{"compound": "substitutional fluorine impurity (F_O) in an amorphous oxide of Ga and Zn in the atomic ratio 2:1", "method": "HSE06", "remark": "a learned potential made the glass; not checked against measurements", "standard deviation over sites of the Fermi level at which charge states +1 and -1 have equal formation energy [eV]": 0.24}